Calculated properties

DFT-r2SCAN gives ruthenium [Fm3̄m] (strained along the (100) plane normal, no lateral cell relaxation) (remark: not checked against measurements; run without spin, though a magnetic state lies lower at the highest stress; approximate; only a few wavevectors were tested) a σ_true at first loss of stability (by phonon softening) of 29.3 GPa and a relative elongation ΔL/L_0 at the first loss of stability of 7.3 %.
PBEsol on HSE06 geometries predicts that a pair made of a La dopant on an Al site and a Ga dopant on an Al site in alpha-alumina (charge +1, spin 1/2, about C1 symmetry, nucleus: Al with 6 O at 1.79 to 2.04 Å, 2.0 Å from the atom with the most spin) (remark: the isotropic part lacks core polarization) has an isotropic ²⁷Al HFCC of -10.8 MHz and a b(²⁷Al) = (A_∥ − A_iso)/2 of 0.59 MHz.
r²SCAN+rVV10//rev-vdW-DF2 gives the elementary step *BCl → *B + *Cl on Rh(100) (remark: the same calculation in rev-vdW-DF2 missed its lab check; the saddle has no imaginary mode on a rigid slab) an intrinsic activation energy of the surface step, from the adsorbed reactant of 0.16 eV.
ωB97X-D3(BJ) gives an intermediate in the gas-phase ligand metathesis Mo(CH₂CHCH₂)₄ + AlH₃ → MoH(CH₂CHCH₂)₃ + AlH₂(CH₂CHCH₂) (singlet state, after bond formation but before bond cleavage) an Al-C internuclear distance for the bond formed in going from reactants to products of 2.01 angstrom and a Mayer bond order of the Al–C bond formed in the reaction of 0.94.
rev-vdW-DF2 gives the band of the skeletal bend at N bonded to two C and two Ga (mixed with the Ga-N stretch of N bonded to two C and two Ga; skeletal bend at Ga bonded to N and three O; one mode per cell) at the reacting site after the step SiMe3(NMe2) → SiMe3* + NMe2* on clean (010) surface of the β polymorph of Ga₂O₃ (cell covering 1.4 square nanometres) (remark: such values missed their lab check in r2SCAN+rVV10; the product may have lower forms) a harmonic vibrational frequency of 506 cm-1.
rev-vdW-DF2 predicts that N₂H₄* dissociation to NH₂NH* + H* on CO/Ir(111) with 7.8 CO species/nm² (1.03 nm² of surface per periodic cell) (remark: not checked against measurements; the layer rearranges into a higher form than its reference, and a lower one may exist) has a reaction energy relative to isolated adsorbed species, without coadsorbate interactions of -0.02 eV.
r²SCAN+rVV10 predicts that zinc blende GaN with Be on 8.33% of the cation sites and Ge on 8.33% of the cation sites (stress-free, one quasi-random Ga40Be4Ge4N48 cell) has a volume per cation of 21.94 Å3.
PBEsol on r²SCAN+rVV10 geometries predicts that a free-standing (001) film of 6 cation layers cut from antipolar orthorhombic (Pbca) HfO2 (indexed on a 10.0 × 5.2 × 5.0 Å cell, at +1.5% biaxial strain, bare) (remark: not checked against measurements; it may have no barrier to the lower form; only metastable) has a surface energy per unit area (mean of both faces, relative to the equally strained crystal) of 1.82 J/m², an energy relative to the unstrained bulk monoclinic (P21/c) phase of 572.1 meV per cation and a magnitude of the vacuum-level offset between the two faces of 0.00 eV.
RPBE on r²SCAN+rVV10 geometries predicts that Cr single atom on free-standing 1L 1H-MoS₂ with an opposite-face S divacancy at minimum separation, at 4% biaxial tensile strain (remark: the same calculation in r2SCAN+rVV10 missed its lab check) has an E_sheet + E_free atom − E_sheet+atom at the most stable site of 2.42 eV, an energy of the transition state for crossing the sheet, with the free atom as zero of -0.54 eV, an energy of the lowest-energy site referenced to the adatom on the pristine sheet of -1.24 eV and an energy difference between the penetration transition state and an adatom on the pristine sheet, positive if the transition state is higher of 0.65 eV.
binary-encounter-Bethe (BEB) theory on G0W0 levels//ωB97X-D3(BJ) predicts that gaseous Cr(C2H4)(CO)4 (name: tetracarbonyl(ethylene)chromium) (remark: not checked against measurements) has a total electron-impact ionization cross section at 50 eV of 19.7 Å², a total electron-impact ionization cross section at 70 eV of 21.7 Å², a total electron-impact ionization cross section at 100 eV of 22.0 Å², a total electron-impact ionization cross section at 200 eV of 18.6 Å², a total electron-impact ionization cross section at 500 eV of 11.5 Å² and a total electron-impact ionization cross section at 1000 eV of 7.13 Å².
HISS gives a pair made of a C interstitial and Pt at a substitutional site in diamond cubic silicon [Fd3̄m] (spin magnetic moments of 0 and 1 μB in charge states 0 and -1, respectively, metastable in charge state 0) (remark: the same atoms are lower as another defect; a lower electronic state was found; the carrier changes its orbital on the way; such barriers missed their lab check, and real ones can be far lower) an E_b (Marcus), electron capture, q = 0 of 0.14 eV and a Marcus activation energy for hole capture by the defect in charge state -1 of 0.00 eV.
r²SCAN with half a core hole predicts that the O atom (of those within 4 Å) whose 1s level changes most at an O vacancy (charge +2) in a-InZnO (In:Zn = 1:3) (remark: such values missed their lab check; a learned potential made the glass; some sites include a lasting rearrangement of the glass) has a mean O K-edge absorption onset over 34 sites (cross-section threshold 0.25 Mb, 1 eV broadening, calibrated to the measured ZnO peak) of 531.37 eV, a lowest site-resolved O K-edge NEXAFS onset (34 sites, threshold of 0.25 Mb, spectra broadened by 1 eV and calibrated to the experimental peak of ZnO) of 530.68 eV, a highest O K-edge XAS onset energy among 34 sites (at a cross section of 0.25 Mb, broadened by 1 eV, aligned to the experimental ZnO peak) of 531.89 eV, an O K-edge NEXAFS onset scatter (1σ, N = 34 sites) of 0.29 eV, an onset energy of oxygen K-shell absorption (0.25 Mb crossing, 1 eV spectral broadening, calibrated with the measured ZnO peak, average of the 8 atoms with bonds to 2 In and 2 Zn) of 531.30 eV and an onset energy of oxygen K-shell absorption (0.25 Mb crossing, 1 eV spectral broadening, calibrated with the measured ZnO peak, average of the 14 atoms with bonds to 1 In and 3 Zn) of 531.53 eV.
PBE0-D3(BJ)//ωB97X-D3(BJ) gives the gas-phase ligand exchange Ti(N(CH3)2)2Cl2 + Zn(C2H5)2 → Ti(N(CH3)2)2(C2H5)Cl + Zn(C2H5)Cl (remark: not checked against measurements) a ΔH_rxn at 298 K of 26.4 kJ mol⁻¹.
LAK on r²SCAN geometries predicts that a Ga atom (with a share of the trapped electrons; neighbours O at 1.87, 1.88 and 2.03 Å; H at 1.99 Å; nearest metal Zn at 2.40 Å; 1.72 Å from the defect) at an O vacancy holding one H (charge -1; as H on metal; the missing O was bonded to 2 Ga and 1 Zn; nearest metals Ga at 1.7 Å, Ga at 2.0 Å, Zn at 2.2 Å, Ga at 3.6 Å and Ga at 3.6 Å) in a-GaZnO (Ga:Zn = 1:1) (remark: such values missed their lab check; a learned potential made the glass; metals trap two of the electrons) has a C_Q(⁷¹Ga) of 20.9 MHz and a η_Q of 0.79.
DFT-r2SCAN predicts that the 13 O atoms (those within 4 Å of the defect) at an O vacancy (charge 0; the missing O was bonded to 1 In and 2 Ga; nearest metals Ga at 1.3 Å, Ga at 1.8 Å, In at 2.4 Å, Ga at 3.3 Å and Ga at 3.6 Å) in a-InGaO (In:Ga = 1:5) (remark: not checked against measurements; a learned potential made the glass) has a site-averaged initial-state O 1s CLBE shift relative to the same sites without the defect of -0.05 eV.
DFT-r2SCAN gives an O atom (bonded to 2 In, 1 Ga and 1 Zn; 2.79 Å from the defect) at an O vacancy holding two H (charge 0; as two H on metals; the missing O was bonded to 2 In and 1 Zn; nearest metals Zn at 2.0 Å, In at 2.1 Å, Zn at 2.9 Å, In at 3.1 Å and Zn at 3.4 Å) in a-InGaZnO (In:Ga:Zn = 2:1:2) (remark: such values missed their lab check; a learned potential made the glass; includes a lasting rearrangement of the glass) an oxygen-17 quadrupolar coupling C_Q of -2.12 MHz and a η_Q of 0.26.
PBE0-D3(BJ)//ωB97X-D3(BJ) gives the gas-phase abstraction Rh(EtCp)(cod) + H → Rh(cyclo[C(CHCH3)CHCHCHCH])(cod) + H2 (cod: 1,5-cyclooctadiene) (remark: the same calculation in ωB97M-V missed its lab check on transition metals' reaction enthalpies) a ΔH_rxn at 298 K of -62.1 kJ mol⁻¹.
PBEsol on rescaled r²SCAN geometries predicts that a self-supporting film (orientation (110), thickness 3.95 nm) of osmium monosilicide [Pm3̄m] (19-monolayer film, J ∥ [11̄0], 300 K) (remark: not checked against measurements) has a ballistic Landauer conductance per unit width at μ − E_F = -0.2 eV of 22.6 G₀/nm, a ballistic Landauer conductance per unit width at μ − E_F = -0.1 eV of 21.3 G₀/nm, a ballistic Landauer conductance per unit width at μ − E_F = +0.1 eV of 18.6 G₀/nm and a ballistic Landauer conductance per unit width at μ − E_F = +0.2 eV of 19.3 G₀/nm.
r²SCAN on r²SCAN+rVV10 geometries gives reacted SiHCl3 (split into Cl3Si (on Pd) and H (on Pd)) on clean (111) surface of palladium (adsorbed at an areal density of 0.95/nm²) (remark: other products may be lower) a Φ (with adsorbate) of 5.64 eV.
HISS predicts that interstitial H in amorphous In2O3 (in cells of 150 atoms) (averaged over samples) (remark: a learned potential made the glass; not checked against measurements; some of its traps are shallow in r2SCAN, and may ionise in a larger cell) has an E_c − E(+1/-1), lowest-energy site for each charge state of -0.85 eV.
DD-PBE0 on HSE06 geometries predicts that Li on Zn's site next to Zn on Ga's site in InGaZnO4 [P2/m] (Ga and Zn ordered in rows, charge -1, spin 1/2, about C1 symmetry, nucleus: Zn with 5 O at 1.98 to 2.24 Å, part of the defect, 2.01 Å from the atom with the most spin) has a zinc-67 nuclear quadrupole coupling constant (NQCC) of 8.80 MHz and a Voronoi atomic spin population ρ of -0.003 electrons.
rev-vdW-DF2 predicts that Al(N(CH₃)₂)3Cl(a) → Al(N(CH₃)₂)3(a) + Cl(a) on Al/Cu-terminated η2-CuAl(001) in the b < c < a setting (remark: this method missed its lab check) has an intrinsic activation energy of the surface step, from the adsorbed reactant of 1.11 eV.
LDA on r²SCAN+rVV10 geometries predicts that a substrate-free ZrO₂ film 8 cation layers thick, cut parallel to the (210) plane of the antipolar Pbca crystal (Miller indices referred to a 10.1 × 5.3 × 5.1 Å cell, 3 H₂O adsorbed per 74 Å² surface cell on each side) (remark: not checked against measurements) has a relative energy (references: bulk monoclinic P21/c and free H₂O, 0 K) of 151.7 meV per cation and an E_rel of the parent crystal (reference: bulk monoclinic P21/c) of 26.4 meV per cation.
r²SCAN on r²SCAN+rVV10 geometries predicts that a free-standing TiO₂(110) thin film (rutile, P42/mnm, 6 cation layers) (2×1, bare film, 2 substitutional N on O sites and 1 O vacancy in each 38 Å² cell, dopants in the surface-most cation layer) (remark: not checked against measurements) has a N dopant formation energy with NH₃ as the source and H₂O as the sink of 2.473 eV per N and a doping-induced shift of the dopant-side vacuum level relative to the far-side vacuum level of -0.80 eV.
PBEsol on HSE06 geometries predicts that W at a substitutional site in diamond-cubic germanium (at the measured lattice, charge -1, spin 1/2, about D2d symmetry, nucleus: Ge with 4 Ge at 2.45 Å, 8.01 Å from the atom with the most spin, mean of 4 alike) has a Voronoi atomic spin population ρ of 0.003 electrons.
DFT-PBEsol predicts that the band of the bend of OH bonded to Si (mixed with the Si-O stretch of OH bonded to Si; motion of the slab's own bonds; the lower in wavenumber of 2 such; one mode per cell) at the reacting site after the step O-H* + Hf(MeCp)2Me(OMe) → O-Hf(MeCp)Me(OMe)* + MeCpH on hydroxylated α-cristobalite SiO₂(101) (single silanols, 4.9 OH/nm²) (cell covering 1.6 square nanometres) (remark: not checked against measurements; the product may have lower forms; rough, from few k-points) has an infrared band strength per cell, summed over the two in-plane axes of 110 km/mol.
DFT-r2SCAN gives fluorine on the nitrogen site near the interface of SiO₂ on polar-face GaN (3.2 Å into the GaN from its (0001) gallium-face interface with SiO₂ (interface 1)) (remark: one site in one model; shallow levels aren't counted) a q(E_F = E_VBM), GaN of 2 e and a most stable defect charge when the Fermi energy is at the bottom of the GaN conduction band of 0.00 e.
DFT (LDA) predicts that polar orthorhombic (Pca21) Hf0.5Zr0.5O2 with Zn on 3.12% of the cation sites and compensating vacancies on 1.56% of the O sites ((001) film at +2% biaxial strain, one quasi-random Zr16Hf15ZnO63 cell, uniform polarization reversal with oxygen crossing the cation planes, through Pbcm) (remark: not checked against measurements) has a switching barrier E_b of 139.0 meV per formula unit, a reaction energy of polarization switching, E_final − E_initial, without dopant rearrangement of 0.4 meV per formula unit and a ½ΔP on switching, c-axis component of 67.8 μC cm⁻².
RPBE gives an O vacancy near the interface of amorphous HfO2 on amorphous SiO2 (model 2) (5.3 Å into the amorphous SiO2 from interface 1, total charge 0, reaction: Si-Si + H2 → Si-H + H-Si) (remark: one path at one site in one model; not checked against measurements) a forward barrier height of 1.79 eV, an activation energy for the reverse reaction, E_a,r of 2.62 eV and an energy of reaction (final minus initial state) of -0.83 eV.
r²SCAN+rVV10 with HSE06 band edges gives an O dopant on a Te site in BiSbTe₃ [P2/m] (ordered alloy, 2n site with mixed 1 Sb / 2 Bi coordination, mean neighbour distance 3.04 Å, growth regime giving the lowest formation energy, O and Te chemical potentials of -2.2 and 0 eV referenced to the elemental phases) (remark: an unsure finite-size correction; a lower state may be missing; the defect may not keep this charge in a larger cell; not checked against measurements) a defect formation energy at the valence band maximum (q = -2) of 2.79 eV.
r²SCAN on r²SCAN+rVV10 geometries gives adsorbed atomic O on a-Si₃N₄ carrying 4.3 F and 4.3 NH per square nanometre (adsorbed at an areal density of 0.86/nm²) (remark: one small patch, and a learned potential made the glass; the surface is metastable, as it has a lower form; a bond of the surface opens) a vacuum level with the adsorbate relative to that of the adsorbate-free surface of 0.19 eV.
DFT-PBEsol gives tetragonal P42/nmc ZrO₂ with Mg and Mo substituting 6.25% and 6.25% of the cations, respectively (stress-free, Zr₂₈Mg₂Mo₂O₆₄ SQS supercell, one configuration) (remark: the same calculation in r2SCAN+rVV10 missed its lab check; the tetragonal cell is distorted, and is tetragonal only on average; the cell is held, and may deform if free) a one third of the trace of the static dielectric tensor at fixed strain of 42.1, a lowest principal low-frequency permittivity at constant strain, electronic plus ionic of 23.5, a median principal value of the static relative permittivity tensor, constant strain of 43.7 and a maximum principal value of the clamped static dielectric tensor (constant strain) of 59.2.